{"compound": "ZrTiPt₂Si₂", "space_group": "P4̄m2, No. 115", "system": "(001) biaxial strain, ε = -3%", "method": "LAK", "average volume per atom [Å3/atom]": 17.8}
{"compound": "Cu2YGaSe4", "space_group": "I-42m", "method": "DFT (PBEsol)", "average volume per atom [Å3/atom]": 23.4}
{"compound": "LaLuV2O8", "space_group": "I-4m2", "method": "r2SCAN+D3(BJ)-ATM", "average volume per atom [Å3/atom]": 13.9}
{"compound": "CsMg₂GaSe₄", "space_group": "I4̄2m, No. 121", "method": "optB86b-vdW+U", "average volume per atom [Å3/atom]": 28.5}